First-principles data

When Ti3Si5C8 (space group P3m1) is calculated with r2SCAN, the calculated width of the largest electronic gap close to EF is 0.927 eV and the calculated HOMO-LUMO energy gap ΔEHL is 0.927 eV. We ran r2SCAN+rVV10 on V substituting for Nb in Nb2Ni7 (space group C2/m) (12.5% V) and found that its electronic DOS in a window of about ±0.4 eV centered on the Fermi energy is 0.884 states/eV per atom. When W4Te5S3 (space group Cm) is calculated with LDA, the reciprocal of the direction-averaged inverse hole effective mass is 1.787 m₀. When a (10-10)-oriented surface of Ti6SnSb2 (space group P-62m) (12.4 Å slab) is calculated with HSE06, the electronic DOS in a window of about ±0.2 eV centered on the Fermi energy is 0.572 states/eV per atom.